Computed values

| Crystal | Symmetry | Case | Method | Remark | Result |
|---|---|---|---|---|---|
| saddle-point configuration for an inward C hop at the Ir(111) surface | - | carbon coverage 1.7 nm⁻², connecting the most favorable sites at most 2.15 Å and 2.15–4.3 Å beneath the surface | rev-vdW-DF2 | - | height of C above the clean surface's top atoms -2.31 Å; distance from C to the nearest Ir 1.84 Å; Bader charge of C -0.41 e |
| bare TiN(100) | - | reaction MoCl5 → MoCl4* + Cl* at a full inhibitor layer of pyridine (bound by pyridine → C5H4N* + ½ H2; 4.5 per nm²), 1.78 nm² cell, gas at 10 Pa | transition-state theory on rev-vdW-DF2//r2SCAN+rVV10 | not checked against measurements; each molecule is taken to wait as the bound ion; from a constrained structure, not a true saddle; its electronic state is in doubt; the adsorbed precursor is ionized, so this holds only at about one per cell; the top may be a constrained point on the way into the layer; with estimated vibrations | Arrhenius activation energy of the reaction from the adsorbed state (400 °C) 0.74 eV; log10 of the rate constant of the reaction from the adsorbed state in s⁻¹ (400 °C) 5.8; log10 of the forward rate per site in s⁻¹, ignoring the reverse reaction (400 °C) 4.1 |
| SiO2 on Si(001) (model 3) | - | Si atom (bonded to 3 Si at 2.35 to 2.42 Å; 2.0 Å from the defect's centre; 3.9 Å into the Si from the interface) at a Si vacancy (charge 0; 4.8 Å into the Si from the interface) in a stack | HSE06 ΔSCF | atoms' shifts narrowly missed their lab check; one small model of the interface; the frozen core made Si's shifts 12% too large in test molecules | core-level Si 2p binding-energy shift (relative to the mean line inside the Si without the defect) 0.30 eV |
| Al$_{2}$O$_{3}$ on the cation-terminated (001) face of In$_{0.5}$Ga$_{0.5}$As | - | As atom (bonded to 2 Ga at 2.43 to 2.52 Å and 2 In at 2.64 to 2.66 Å; 4.0 Å from the defect's centre; 4.9 Å into the In0.5Ga0.5As from the interface) at an As vacancy (charge +1; 4.8 Å into the In0.5Ga0.5As from the interface) in a stack | HSE06 ΔSCF | atoms' shifts narrowly missed their lab check; one small model of the interface; the alloy is an ordered stand-in | core-level As 3d binding-energy shift (relative to the mean line inside the In0.5Ga0.5As without the defect) 0.42 eV |
| initially bare CoSi2(111), ending in a Si-Co-Si trilayer, after adsorbing 8.2 F per nm² | - | reaction HF(g) → F(surface) + 1/2 H2(g), cell area 1.10 nm² | rev-vdW-DF2//r2SCAN+rVV10 | not checked against measurements | mean reaction energy (from zero up to this coverage) -1.40 eV |
| reaction of adsorbed IrF with adsorbed H to give adsorbed Ir and adsorbed HF on Al/Ir-terminated IrAl(110) | - | - | RPBE//rev-vdW-DF2 | the saddle is only one stage's, and another may be higher; DFT didn't follow the whole path | activation barrier from the separately adsorbed reactants 1.46 eV |
| VSi$_{2}$ | P6$_{2}$22 | off-center substitutional Cl at the V site | r²SCAN | - | relaxation volume (243-site supercell) 11.8 Å³; distance from the defect atom to the nearest Si atom 2.17 Å; displacement of the Cl defect atom from the center of its site 0.89 Å; Bader charge of the Cl defect atom -1.02 e |
| InAs | F$\bar{4}$3m | antiphase boundary with (110) as its boundary plane, with an in-plane translation away from the ideal structure | HSE06 on r2SCAN geometries | not checked against measurements; the cell has little or no gap | fault energy 434 mJ/m² |